{"compound": "cubic In3GaP4", "space_group": "P-43m, cubic", "method": "SCAN", "energy of mixing from InP and GaP in the F-43m structure [meV/atom]": 20.13}
{"compound": "CuAu-ordered InGaP2", "space_group": "P-4m2", "method": "LDA", "remark": "doubtful: it includes the strain energy of another functional's geometry", "energy of mixing from InP and GaP in the F-43m structure [meV/atom]": 25.21}